Formula & Space group & Case & experiment & Functional & Remark & Electron effective mass [m0] \\
\hline
titanium dioxide (TiO2) & Fd-3m, no. 227 & +1.2% equibiaxial strain in (001) & unstrained TiO2 (anatase, I41/amd): electron mass = 1 m_e (approximate) & GFN1-xTB (tight binding) & - & 1.78 \\
ordered PbCdS1.75Se0.25 & Cm, no. 8 & - & - & DFT-LDA & - & 0.70 \\
ordered SnPbS0.5Se1.5 & Pm, no. 6 & at 2 GPa & - & DFT-LDA & doubtful & 0.17 \\
ordered Sn0.75Si0.25O2 & R-3, no. 148 & - & - & mBJ & - & 0.25 \\
Al2B3N4P & Cm, no. 8 & - & - & GLLB-SC & - & 0.73 \\
ZrSiN2O & Cc, no. 9 & - & - & DFT-LDA & - & 2.32 \\
2H delafossite copper gallium oxide & - & +0.5% equibiaxial strain in (11-20) & - & DFT-LDA & - & 0.48 \\
ordered Sn0.5Si0.5C & P63mc, no. 186 & - & - & PBE+D3 & - & 0.35 \\
Li5HfP3 (lithium hafnium phosphide) & C2/c, no. 15 & - & - & DFT (PBEsol) & - & 0.44 \\
rubidium bromide (RbBr) & Fm-3m, no. 225 & same cell size and shape as KBr & - & WC & - & 0.35 \\
CuTeMoO6 & - & ultrathin sheet & - & DFT (PBEsol) & - & 3.08 \\
ordered Mg0.25Zn0.75O & R3m, no. 160 & uniaxially strained by -3% along [1-100] & - & DFT (PBEsol) & doubtful: the differences between the cells may be largely numerical noise or rounding & 0.19 \\
ordered Sn0.25Ge0.25Si0.5O2 & Pm, no. 6 & +1.5% equibiaxial strain in (001) & - & DFT (PBEsol) & - & 0.31 \\
In2Si2O7 & C2/m & - & - & PBE+D3(BJ) & - & 0.34 \\
PbAl2HfO6 & R32 & - & - & DFT (PBE) & - & 0.84 \\
platinum disulfide (PtS2) & - & ultrathin sheet, +1% in-plane biaxial strain & - & DFT (PBE) & doubtful: the k-points may have missed a band edge, or a crossing of bands & 0.38 \\
Pb2OF2 & Cmmm, no. 65 & - & - & DFT (r2SCAN) & - & 0.24 \\
LuYAl2O6 (lutetium yttrium aluminum oxide) & R32, no. 155 & - & - & DFT (PBEsol) & - & 1.47 \\
ordered Hf0.25Ti0.75O2 & Cmmm, no. 65 & +1.5% equibiaxial strain in (100) & - & GFN1-xTB (tight binding) & doubtful & 1.50 \\
Ga3ScO6 (gallium scandium oxide) & R3, no. 146 & - & - & DFT (PBE) & - & 0.31 \\
Sn4S5Se3 & R3m & -0.75% uniaxial strain along [1-100] & - & DFT (PBEsol) & - & 0.33 \\
ordered Si0.5Ge2.5N4 & Pm, no. 6 & - & - & GLLB-SC & - & 0.29 \\
GeSi6C7 & R3m & on the lattice of SnSi6C7 & - & DFT (PBE) & - & 0.46 \\
CdZnIn4O8 & F-43m & - & - & revPBE & - & 0.19 \\